Calculated properties

| Compound | Case | Functional | Remark | Result |
|---|---|---|---|---|
| Si(001)-2×1 with all other surface sites capped by H | band of the umbrella of GeH3 bonded to Ge (2 modes per cell) at the reacting site after the step Ge2H6(g) → GeH3* + GeH3* (at the two atoms of one dimer (bare Ge and bare Ge)), simulation cell of 2.4 nm² | r2SCAN+rVV10 | the product may have lower forms | lowest harmonic frequency in the band 757 cm-1; highest harmonic normal-mode frequency within the band 776 cm-1; harmonic wavenumber for polarization perpendicular to the surface 775 cm-1; ω$_{harm}$ (E ∥ surface) 758 cm-1 |
| α-cristobalite SiO$_2$(101) surface with 4.9 single silanol groups per nm² | band of the bend of OH bonded to Si (mixed with the motion of the slab's own bonds; Si-O stretch of OH bonded to Si; 2 modes per cell) at the reacting site before the step O-H* + Hf(MeCp)2Me(OMe) → O-Hf(MeCp)2(OMe)* + CH4, simulation cell of 1.6 nm² | r2SCAN+rVV10 | such values missed their lab check in r2SCAN+rVV10 | lowest harmonic frequency in the band 957 cm-1; highest harmonic normal-mode frequency within the band 983 cm-1 |